We ran DFT (r2SCAN) on BaCu2As4 (Fddd) and found that its Bader partial charge averaged over Ba sites is 1.42 e, its Bader partial charge averaged over Cu sites is 0.15 e and its Bader partial charge averaged over As sites is -0.43 e. We ran r2SCAN+rVV10 on monoclinic AgRhTe4 (P2/m, monoclinic) and found that its calculated fundamental gap including spin–orbit effects is 0.00 eV.